Simulation summary

TaMoS$_{4}$ [P-6m2, no. 187] ((0001) biaxial strain, ε$_{∥}$ = +2.4%, ε$_{⊥}$ = 0) was studied in LDA, where its average DOS within approximately ±0.2 eV of the Fermi level equals 0.410 states/eV per atom.
Nb$_{3}$CrC$_{2}$N$_{2}$ [Cm, no. 8] was studied in PET-OMat-S (machine-learned potential), where its formation energy equals -0.50 eV atom⁻¹.